tetragonal Ni8B3C (space group P422, no. 89), (110)-plane biaxial strain: -1.2%; r2SCAN meta-GGA; perpendicular strain ε⊥ along the (110) normal 1.034 %
tetragonal TaPd7 (space group I4/mmm, no. 139), (110)-plane biaxial strain: -1.5%; r2SCAN meta-GGA; perpendicular strain ε⊥ along the (110) normal 1.415 %
tetragonal Ca2Ni2O5 (space group P4/mmm, no. 123), (110)-plane biaxial strain: +2.4%; r2SCAN meta-GGA; perpendicular strain ε⊥ along the (110) normal -1.293 %
MgSc2Ir (space group P4/mmm), -0.5% biaxial strain in the (110) plane; r2SCAN meta-GGA; perpendicular strain ε⊥ along the (110) normal 0.540 %
tetragonal Rb2MoOCl5 (space group I4mm, no. 107), (110)-plane biaxial strain: +2%; r2SCAN meta-GGA; perpendicular strain ε⊥ along the (110) normal -1.932 %
tetragonal Y2NbVO8 (space group I-4m2, no. 119), (110)-plane biaxial strain: -0.5%; HSE06 hybrid DFT; perpendicular strain ε⊥ along the (110) normal 0.625 %
tetragonal Sc2Pd2Pb (space group P4/mbm, no. 127), (110)-plane biaxial strain: +1.5%; r2SCAN meta-GGA; perpendicular strain ε⊥ along the (110) normal -1.481 %
tetragonal CuO (space group P42/mmc, no. 131), (110)-plane biaxial strain: +2.25%; r2SCAN meta-GGA; perpendicular strain ε⊥ along the (110) normal -4.183 %